With PBE0, we obtain for orthorhombic CsPbBr3 (remark: of the electrons alone, at long wavelengths) a refractive index of 1.95 and a birefringence of 0.0246.